Formula, Case, Functional, Remark, Result
single N2 molecule on suspended graphene with a two-atom vacancy surrounded by 4 N dopants substituting the rim carbons, -, HSE06-D3(BJ) on r2SCAN+rVV10 geometries, r2SCAN+rVV10 missed its lab check on the few such cases measured, "adsorption energy (in its physisorption well, negative if bound) -0.161 eV"
H-covered AlN(0001) surface, "reaction AlCH3(g) → AlCH3* (adsorption of a growth species), fractional H surface coverage 0.75, slab supercell with 1.00 nm² surface area per side", RPBE//r2SCAN+rVV10, not checked against measurements, adsorption energy (negative if bound) -2.61 eV
"one Ne atom on free-standing graphene with a 16-atom hole (four rings, fused as in pyrene) whose 10 rim atoms are replaced by O", -, RPBE-D3(0) on r2SCAN+rVV10 geometries, r2SCAN+rVV10 missed its lab check on the few such cases measured, "adsorption energy (in its physisorption well, negative if bound) -0.042 eV"